Calculated properties

r²SCAN predicts that Ta4FeGe (space group P4/mcc) has a net spin moment of 0.00 Bohr magnetons per atom. r²SCAN predicts that Nb2RuSi (space group Cmmm) has a net spin moment of 0.00 Bohr magnetons per atom. r2SCAN+rVV10 predicts that BiBeCl5 (space group P21/c) has a net spin moment of 0.00 Bohr magnetons per atom. r²SCAN predicts that NaAu3Se2 (space group C2/m) has a net spin moment of 0.00 Bohr magnetons per atom. r²SCAN gives Ti2B2H3 (space group R-3m) a net spin moment of 0.00 Bohr magnetons per atom. r2SCAN+rVV10 gives NaGeCl3 (space group R3c) a net spin moment of 0.00 Bohr magnetons per atom. r2SCAN+rVV10 predicts that Re2I3Cl5 (space group P2/c) has a net spin moment of 0.00 Bohr magnetons per atom. r²SCAN gives CsPdF4 (space group Imma) a net spin moment of 0.00 Bohr magnetons per atom. GGA-PBE predicts that Cr3Re2 (space group I4/mmm) has a net spin moment of 0.00 Bohr magnetons per atom. r²SCAN predicts that Mn3ReN4 (space group Cmcm) has a net spin moment of 0.00 Bohr magnetons per atom. HSE predicts that Ba2YAg5S6 (space group C2/m) has a net spin moment of 0.00 Bohr magnetons per atom. r2SCAN+D4 predicts that Ti3Ir3Bi2Sb (space group P3m1) has a net spin moment of 0.00 Bohr magnetons per atom. r2SCAN+U gives AcBiFe2O6 (space group Imm2) a net spin moment of 0.00 Bohr magnetons per atom. r2SCAN+U predicts that Fe4F13 (space group C2) has a net spin moment of 0.06 Bohr magnetons per atom. r²SCAN gives Si (silicon) (space group I41/a) a net spin moment of 0.00 Bohr magnetons per atom. r²SCAN gives RuRhSi (space group Pnma) a net spin moment of 0.00 Bohr magnetons per atom. r2SCAN+rVV10 gives Ti2ClF5 (space group C2/m) a net spin moment of 0.25 Bohr magnetons per atom. optB86b-vdW gives WSb2O6 (space group Fmm2) a net spin moment of 0.00 Bohr magnetons per atom. r²SCAN predicts that U2AsS (space group R-3m) has a net spin moment of 1.35 Bohr magnetons per atom. r²SCAN gives Pd5In4 (space group I4/mmm) a net spin moment of 0.00 Bohr magnetons per atom. GGA-PBE predicts that AgCuF8 (space group Imm2) has a net spin moment of 0.00 Bohr magnetons per atom. GGA-PBE predicts that Cs4Pb9 (space group I4mm) has a net spin moment of 0.00 Bohr magnetons per atom. r²SCAN predicts that LiCoNiSi (space group F-43m) has a net spin moment of 0.00 Bohr magnetons per atom. r²SCAN predicts that LaSbSe (space group P4/nmm) has a net spin moment of 0.00 Bohr magnetons per atom. r²SCAN gives Ta2B9 (space group P-62m) a net spin moment of 0.00 Bohr magnetons per atom. r²SCAN predicts that CrMnBe4 (space group F-43m) has a net spin moment of 0.14 Bohr magnetons per atom. r²SCAN gives Ca3GdBi3 (space group P213) a net spin moment of 0.00 Bohr magnetons per atom. r2SCAN+rVV10 gives Ga3IrSe3 (space group R3m) a net spin moment of 0.00 Bohr magnetons per atom. r2SCAN0 gives Fr2KYCl6 (space group I4/m) a net spin moment of 0.00 Bohr magnetons per atom. r2SCAN+D4 gives SbXeF9 (space group P1) a net spin moment of 0.00 Bohr magnetons per atom. r2SCAN+U predicts that TlPdCrF6 (space group Pmmm) has a net spin moment of 0.00 Bohr magnetons per atom. rev-vdW-DF2 gives Mo3SeCl7 (space group P3m1) a net spin moment of 0.09 Bohr magnetons per atom.